Simulation summary

| Crystal | Symmetry | Functional | E_form [eV/atom] |
|---|---|---|---|
| trigonal WSiGe | #153 | r2SCAN meta-GGA | 0.03 |